First-principles data

crystal  space group  system  functional  remark  result
triniobium aluminide (Nb3Al)  Pm-3n  rearranged defect that began as C on Al's site  RPBE + defect scattering theory  not checked against measurements; the lattice has imaginary phonons in one or more functionals; may not be converged with the cell's size; a host atom left its site as it relaxed; probably only metastable against splitting into two defects  residual resistivity per atomic percent in the dilute limit 53.5 μΩ cm per at.%
Al  Fm-3m  interstitial B next to a vacancy of Al  RPBE + defect scattering theory  -  residual resistivity per atomic percent in the dilute limit 3.43 μΩ cm per at.%
HfSi  Pnma  interstitial O next to a vacancy of Hf  PBEsol + defect scattering theory  not checked against measurements; only the initial slope, as a whole at.% may add far less; spin-orbit coupling would change it  Tr(Δρ_0)/(3c) (c → 0) 110 μΩ cm per at.%
Al3Hf  I4/mmm  interstitial C next to a vacancy of Hf, D022 structure  LAK + defect scattering theory  not checked against measurements; probably only metastable against splitting into two defects  Tr(Δρ_0)/(3c) (c → 0) 31.1 μΩ cm per at.%
Ni2Si  Pnma  interstitial O next to a vacancy of Ni, vacancy on the 4c Ni site whose nearest neighbor is Si at 2.32 Å  PBEsol + defect scattering theory  not checked against measurements  Tr(Δρ_0)/(3c) (c → 0) 26.8 μΩ cm per at.%
ruthenium aluminide (RuAl)  Pm-3m  added Al atom, kick-out configuration on an Ru site  RPBE + defect scattering theory  not checked against measurements; may not be converged with the cell's size; less reliable, as a host atom has left its site; may depend on the cell's size  residual resistivity per atomic percent in the dilute limit 21.7 μΩ cm per at.%